Simulation summary

According to rev-vdW-DF2, an ordered monolayer of the carboxylic acid C13H23F3O2 (R-COOH → RCOO* + H*, R = 12,12,12-trifluorododecyl, H* on a surface anion) on bare monoclinic HfO2(001) substrate (packing density 3.79 molecules/nm², 1 per supercell) (remark: this kind of calculation missed its lab check; such tilts were far too large; includes a rearrangement of the surface) has an off-normal tilt of the molecular chains of 48 degrees. At the rev-vdW-DF2 level, an ordered monolayer of the phosphonic acid C12H11O3P (R-PO(OH)2 → RPO3H* + ½ H2, R = biphenyl-4-yl) on adsorbate-free Au(111) surface (packing density 3.43 molecules/nm², 1 per supercell) (remark: this kind of calculation missed its lab check; such tilts were far too large; without the herringbone reconstruction) shows an off-normal tilt of the molecular chains of 36 degrees. At the rev-vdW-DF2 level, an ordered monolayer of the phosphonic acid C8H19O3P (R-PO(OH)2 → RPO3H* + H*, R = octyl, H* on a surface anion) on bare β-Ga2O3(010) (1.46 molecules per nm², 1 per cell) (remark: this kind of calculation missed its lab check; such tilts were far too large; protons moved, so the layer isn't quite the equation's product) shows an off-normal tilt of the molecular chains of 98 degrees. At the rev-vdW-DF2 level, an ordered monolayer of the phosphonic acid C11H23O3P (R-PO(OH)2 → RPO3H* + ½ H2, R = undec-10-enyl) on adsorbate-free Ni(111) surface (packing density 3.85 molecules/nm², 1 per supercell) (remark: this kind of calculation missed its lab check; such tilts were far too large) shows an off-normal tilt of the molecular chains of 47 degrees.